When cleavage of hydrogen from surface-bound CH2CHNH2, with CHCHNH2 and H both staying adsorbed, on Ni2Al3(10-11) terminated by aluminum is calculated with rev-vdW-DF2 (remark: a much lower path may exist), the C-H bond length in the transition state (breaking bond) is 1.39 Å, the ν‡ (magnitude of the imaginary frequency, fixed slab) is 781 cm⁻¹, the q_ads(TS), net Bader charge is -1.19 e and the ΔE_ZPE‡ for the forward reaction is -0.18 eV.
We ran rev-vdW-DF2 on CH3CH2OH* → CH2CH2OH* + H*, Rh(111), 2.5 Me-amd nm⁻² precoverage (1.57 nm² cell, Me-amd: N,N'-dimethylacetamidinate) and found that its C-H bond length in the transition state (breaking bond) is 1.55 Å, its ν‡ (magnitude of the imaginary frequency, fixed slab) is 691 cm⁻¹, its q_ads(TS), net Bader charge is -0.14 e and its ΔE_ZPE‡ for the forward reaction is -0.16 eV.
When the reaction Ru(tmm)(CO)3* → Ru(CH2C(CH)CH2)(CO)3* + H* on Ru(10-15) precovered with 2.4 tmm per nm² (1.69 nm² cell, tmm: trimethylenemethane) is calculated with rev-vdW-DF2 (remark: the barrier may be far too high, as the path may not begin at the reactant's lowest pose), the C-H bond length in the transition state (breaking bond) is 1.59 Å, the ν‡ (magnitude of the imaginary frequency, fixed slab) is 841 cm⁻¹, the q_ads(TS), net Bader charge is -1.68 e and the ΔE_ZPE‡ for the forward reaction is -0.23 eV.
When CHC(O)CC(O)O(ads) → CC(O)CC(O)O(ads) + H(ads) on the Ir(100) surface is calculated with rev-vdW-DF2, the C-H bond length in the transition state (breaking bond) is 1.49 Å, the ν‡ (magnitude of the imaginary frequency, fixed slab) is 839 cm⁻¹, the q_ads(TS), net Bader charge is -1.04 e and the ΔE_ZPE‡ for the forward reaction is -0.15 eV.
When the reaction Co(acac)2* → Co(CH3C(O)CHC(CH2)O)(acac)* + H* on Co/Si-terminated CoSi(100) precovered with 10.2 H per nm² (1.56 nm² cell, acac: acetylacetonate) is calculated with rev-vdW-DF2, the C-H bond length in the transition state (breaking bond) is 1.78 Å, the ν‡ (magnitude of the imaginary frequency, fixed slab) is 455 cm⁻¹, the q_ads(TS), net Bader charge is -0.52 e and the ΔE_ZPE‡ for the forward reaction is -0.17 eV.
We ran rev-vdW-DF2 on the reaction Ni(CH2CHCH2)(Cp)* → Ni(CH2CCH2)(Cp)* + H* on Ni-terminated δ-Ni2Si(100) (axes b < a < c) precovered with 4.8 I per nm² (slab cell with a surface area of 1.05 nm²) (remark: the barrier may be too high, as the path starts above the reactants' lowest state; the layer rearranges into a higher form than its reference, and a lower one may exist; a lower path may have been missed) and found that its C-H bond length in the transition state (breaking bond) is 1.86 Å, its ν‡ (magnitude of the imaginary frequency, fixed slab) is 649 cm⁻¹, its q_ads(TS), net Bader charge is -0.05 e and its ΔE_ZPE‡ for the forward reaction is -0.18 eV.
When the reaction Ru(tmm)(CO)3* → Ru(CH2C(CH)CH2)(CO)3* + H* on Al-terminated RuAl(100) precovered with 3.1 CH3CH(CH2)CH3 per nm² (1.61 nm² cell, tmm: trimethylenemethane) is calculated with rev-vdW-DF2, the C-H bond length in the transition state (breaking bond) is 1.72 Å, the ν‡ (magnitude of the imaginary frequency, fixed slab) is 829 cm⁻¹, the q_ads(TS), net Bader charge is -2.55 e and the ΔE_ZPE‡ for the forward reaction is -0.16 eV.
When the reaction CH3C(O)CHCHCHCH* + O* → CH2C(O)CHCHCHCH* + OH* on Pt(111) is calculated with rev-vdW-DF2 (remark: the barrier may be too low, as DFT didn't follow the whole path), the C-H bond length in the transition state (breaking bond) is 1.55 Å, the length of the forming H-O bond in the transition state is 1.12 Å, the ν‡ (magnitude of the imaginary frequency, fixed slab) is 465 cm⁻¹, the q_ads(TS), net Bader charge is -0.84 e and the ΔE_ZPE‡ for the forward reaction is -0.14 eV.
When the reaction MoCp2Cl2* → Mo(cyclo[CCHCHCHCH])CpCl2* + H* on Mo(110) precovered with 5.7 CH3 per nm² (slab cell with a surface area of 1.75 nm²) is calculated with rev-vdW-DF2, the C-H bond length in the transition state (breaking bond) is 1.58 Å, the ν‡ (magnitude of the imaginary frequency, fixed slab) is 984 cm⁻¹, the q_ads(TS), net Bader charge is -1.75 e and the ΔE_ZPE‡ for the forward reaction is -0.14 eV.